With LAK on r2SCAN geometries, we obtain for an O atom (bonded to 4 In; 3.13 Å from the defect) at an O vacancy holding one H (charge +1; as H on metal; the missing O was bonded to 4 In; nearest metals In at 2.2 Å, In at 2.2 Å, In at 2.3 Å, In at 2.3 Å and In at 3.4 Å) in amorphous In-Ga-Zn-O (In:Ga:Zn = 10:1:1) (remark: such values missed their lab check; a learned potential made the glass) a C_Q(¹⁷O) of -1.70 MHz.
With HSE06 on r2SCAN geometries, we obtain for an O atom (bonded to 4 In; 3.21 Å from the defect) at an O vacancy holding one H (charge +1; as H on metal; the missing O was bonded to 1 In and 2 Zn; nearest metals Zn at 2.0 Å, In at 2.1 Å, Zn at 2.3 Å, Ga at 2.8 Å and Ga at 3.0 Å) in am-InGaZnO4 (remark: such values missed their lab check; a learned potential made the glass) a C_Q(¹⁷O) of 4.06 MHz.
With LAK on r2SCAN geometries, we obtain for an O atom (bonded to 4 Zn; 3.62 Å from the defect) at interstitial H (charge -1; as a hydroxyl; nearest metals Zn at 2.4 Å, Zn at 2.4 Å, Zn at 2.6 Å, Zn at 2.7 Å and In at 2.7 Å) in amorphous In-Ga-Zn-O (In:Ga:Zn = 1:3:6) (remark: such values missed their lab check; a learned potential made the glass; it may ionize in a larger cell; metals trap two of the electrons, and in HSE06 such forms are almost never as stable as charge +1; the sign means little, as η is near 1) a C_Q(¹⁷O) of 1.23 MHz.
Calculations on an O atom (bonded to 4 In at 2.14 to 2.45 Å) in amorphous In-Ga-O with In:Ga = 2:1 (pristine, quenched model 1) with HSE06 on r2SCAN geometries (remark: such values missed their lab check; a learned potential made the glass) yield a C_Q(¹⁷O) of -2.35 MHz.
With HSE06 on r2SCAN geometries, we obtain for an O atom (bonded to 1 In and 3 Zn; 2.48 Å from the defect) at an O vacancy holding one H (charge -1; as H on metal; the missing O was bonded to 1 In and 3 Zn; nearest metals Zn at 1.9 Å, Zn at 2.0 Å, Zn at 2.1 Å, In at 2.1 Å and Zn at 3.0 Å) in amorphous In-Zn-O with In:Zn = 1:3 (remark: such values missed their lab check; a learned potential made the glass; it may ionize in a larger cell; metals trap two of the electrons, and in HSE06 such forms are almost never as stable as charge +1) a C_Q(¹⁷O) of 2.17 MHz.
Calculations on an O atom (bonded to 2 In and 1 Ga; 3.19 Å from the defect) at an O vacancy (charge +2; the missing O was bonded to 4 In; nearest metals In at 2.0 Å, In at 2.2 Å, In at 2.5 Å, Ga at 3.2 Å and In at 3.5 Å) in amorphous In-Ga-O with In:Ga = 1:2 with HSE06 on r2SCAN geometries (remark: such values missed their lab check; a learned potential made the glass; includes a lasting rearrangement of the glass) yield a C_Q(¹⁷O) of 4.92 MHz.
Calculations on an O atom (bonded to 1 In, 2 Ga and 1 Zn at 1.83 to 2.39 Å) in amorphous In-Ga-Zn oxide (In:Ga:Zn = 4:1:1) (defect-free, quenched sample 1) with r2SCAN with semicore states (remark: such values missed their lab check; a learned potential made the glass) yield a C_Q(¹⁷O) of -3.74 MHz.
Calculations on an O atom (bonded to 1 Ga and 3 Zn; 3.48 Å from the defect) at interstitial H (charge +1; as a hydroxyl; nearest metals Zn at 2.3 Å, Ga at 2.5 Å, In at 2.7 Å, Zn at 2.8 Å and Ga at 3.0 Å) in amorphous In-Ga-Zn-O (In:Ga:Zn = 1:2:1) with HSE06 on r2SCAN geometries (remark: such values missed their lab check; a learned potential made the glass; includes a lasting rearrangement of the glass) yield a C_Q(¹⁷O) of 1.45 MHz.
With LAK on r2SCAN geometries, we obtain for an O atom (bonded to 1 Ga and 2 Zn; 3.26 Å from the defect) at interstitial H (charge -1; as H on metal; nearest metals Zn at 1.7 Å, Zn at 1.7 Å, Zn at 1.8 Å, In at 2.9 Å and Zn at 3.3 Å) in amorphous In-Ga-Zn oxide (In:Ga:Zn = 5:1:6) (remark: such values missed their lab check; a learned potential made the glass; usually not the lowest form at this charge; includes a lasting rearrangement of the glass; the sign means little, as η is near 1) a C_Q(¹⁷O) of -2.63 MHz.
With DFT (r2SCAN), we obtain for an O atom (bonded to 2 In and 1 Ga; 2.56 Å from the defect) at an O vacancy (charge 0; the missing O was bonded to 1 In and 3 Ga; nearest metals In at 1.5 Å, Ga at 1.6 Å, Ga at 2.7 Å, Ga at 2.7 Å and Ga at 3.1 Å) in amorphous In-Ga-O with In:Ga = 1:1 (remark: such values missed their lab check; a learned potential made the glass; includes a lasting rearrangement of the glass) a C_Q(¹⁷O) of 5.81 MHz and an electric field gradient asymmetry parameter of 0.06.
Calculations on an O atom (bonded to 3 In; to 4 In without the defect; 2.94 Å from the defect) at an O vacancy holding two H (charge +2; as one H on metal and a hydroxyl; the missing O was bonded to 3 In; nearest metals In at 2.1 Å, In at 2.5 Å, Zn at 2.8 Å, In at 2.9 Å and Zn at 3.4 Å) in amorphous In-Ga-Zn oxide (In:Ga:Zn = 4:2:3) with LAK on r2SCAN geometries (remark: such values missed their lab check; a learned potential made the glass; the sign means little, as η is near 1) yield a C_Q(¹⁷O) of -2.43 MHz.
Calculations on an O atom (bonded to 3 In and 1 Zn; 3.88 Å from the defect) at an O vacancy holding one H (charge -1; as H on metal; the missing O was bonded to 1 In, 1 Ga and 2 Zn; nearest metals Zn at 1.4 Å, Ga at 1.6 Å, Zn at 2.3 Å, In at 2.4 Å and Ga at 3.4 Å) in amorphous In-Ga-Zn-O (In:Ga:Zn = 1:3:2) with HSE06 on r2SCAN geometries (remark: such values missed their lab check; a learned potential made the glass; it may ionize in a larger cell; metals trap two of the electrons, and in HSE06 such forms are almost never as stable as charge +1) yield a C_Q(¹⁷O) of 1.83 MHz.
With HSE06 on r2SCAN geometries, we obtain for an O atom (bonded to 2 In and 1 Ga; 3.74 Å from the defect) at an O vacancy (charge 0; the missing O was bonded to 4 In; nearest metals In at 1.7 Å, In at 1.9 Å, In at 2.4 Å, In at 2.7 Å and In at 3.6 Å) in amorphous In-Ga-Zn-O (In:Ga:Zn = 2:1:1) (remark: such values missed their lab check; a learned potential made the glass) a C_Q(¹⁷O) of 4.05 MHz.
Calculations on an O atom (bonded to 1 In and 2 Ga; 2.70 Å from the defect) at an O vacancy holding one H (charge +1; as H on metal; the missing O was bonded to 2 In and 1 Ga; nearest metals Ga at 1.7 Å, In at 2.1 Å, In at 3.3 Å, In at 3.5 Å and Ga at 3.6 Å) in amorphous In-Ga-Zn oxide (In:Ga:Zn = 2:3:1) with HSE06 on r2SCAN geometries (remark: such values missed their lab check; a learned potential made the glass) yield a C_Q(¹⁷O) of 3.18 MHz.
With DFT (r2SCAN), we obtain for an O atom (bonded to 3 In and 1 Ga at 1.86 to 2.25 Å) in amorphous In-Ga oxide (In:Ga = 3:1) (defect-free, quenched sample 4) (remark: such values missed their lab check; a learned potential made the glass) a C_Q(¹⁷O) of 2.88 MHz and an electric field gradient asymmetry parameter of 0.28.
With LAK on r2SCAN geometries, we obtain for an O atom (bonded to 4 Ga; to 3 Ga without the defect; 2.64 Å from the defect) at an O vacancy holding one H (charge -1; as H on metal; the missing O was bonded to 3 Ga; nearest metals Ga at 1.5 Å, Ga at 1.6 Å, Ga at 2.1 Å, Ga at 2.7 Å and Ga at 3.4 Å) in amorphous In-Ga-Zn oxide (In:Ga:Zn = 1:4:1) (remark: such values missed their lab check; a learned potential made the glass; metals trap two of the electrons, and in HSE06 such forms are almost never as stable as charge +1) a C_Q(¹⁷O) of 2.30 MHz.
Calculations on an O atom (bonded to 1 In and 3 Zn at 2.03 to 2.38 Å) in amorphous In-Zn-O with In:Zn = 1:2 (pristine, quenched model 1) with DFT (r2SCAN) (remark: such values missed their lab check; a learned potential made the glass) yield a C_Q(¹⁷O) of 4.67 MHz and an electric field gradient asymmetry parameter of 0.23.
With LAK on r2SCAN geometries, we obtain for an O atom (bonded to 1 Ga and 2 Zn; 2.59 Å from the defect) at interstitial H (charge -1; as H on metal; nearest metals Zn at 1.7 Å, In at 1.8 Å, Zn at 2.6 Å, Zn at 3.1 Å and Ga at 3.2 Å) in amorphous In-Ga-Zn-O (In:Ga:Zn = 5:1:3) (remark: such values missed their lab check; a learned potential made the glass; usually not the lowest form at this charge) a C_Q(¹⁷O) of 3.50 MHz.
Calculations on an O atom (bonded to 4 In at 2.18 to 2.31 Å) in am-In2O3 (pristine, quenched model 3) with HSE06 on r2SCAN geometries (remark: such values missed their lab check; a learned potential made the glass) yield a C_Q(¹⁷O) of -1.92 MHz.
With HSE06 on r2SCAN geometries, we obtain for an O atom (bonded to 1 In and 3 Zn; 3.41 Å from the defect) at interstitial H (charge +1; as a hydroxyl; nearest metals Zn at 2.5 Å, Zn at 2.5 Å, Zn at 2.5 Å, Zn at 2.6 Å and Zn at 2.7 Å) in amorphous In-Zn-O with In:Zn = 1:5 (remark: such values missed their lab check; a learned potential made the glass) a C_Q(¹⁷O) of -2.57 MHz.
With DFT (r2SCAN), we obtain for an O atom (bonded to 2 In and 1 Zn; 2.57 Å from the defect) at interstitial H (charge -1; as H on metal; nearest metals Ga at 1.6 Å, In at 2.5 Å, Zn at 3.3 Å, Zn at 3.3 Å and In at 3.3 Å) in amorphous In-Ga-Zn-O (In:Ga:Zn = 2:2:1) (remark: such values missed their lab check; a learned potential made the glass; usually not the lowest form at this charge) a C_Q(¹⁷O) of 6.25 MHz and an electric field gradient asymmetry parameter of 0.50.